Al$_{3}$BS$_{6}$ (10$\bar{1}$0) [P6$_{3}$] by r2SCAN -> surface energy 0.48 J/m^2